Simulation summary

Q: What does DFT (r2SCAN) give for interstitial O near the interface of amorphous Al2O3 on amorphous InGaZn4O7 (6.7 Å into the amorphous InGaZn4O7 from interface 1, bonded to 2 O at charge +2, bonded to 1 Ga + 1 In + 2 Zn at charge -2) (remark: one site in one model; shallow levels aren't counted)?
A: The thermodynamically stable charge state with EF at the valence band maximum of amorphous InGaZn4O7 is 1 e and the equilibrium charge state at EF = EC in a-InGaZn4O7 is -2 e.